First-principles data

| Crystal | Case | Functional | Remark | out-of-plane IR intensity per cell [km/mol] |
|---|---|---|---|---|
| alpha-cristobalite SiO2 (101) surface carrying 4.9 × 10¹⁴ single silanols/cm² | band of the O-H stretch of hydrogen-bonded OH bonded to Al and Si (one mode per cell) at the reacting site after the step O-SiMe3* + AlCl3 → O-AlCl2* + SiMe3Cl (earlier: SiMe3(NMe2) binds at O-H and loses NMe2 as HNMe2), 1.6 nm² cell | rev-vdW-DF2 | not checked against measurements; the product may have lower forms | 0.1 |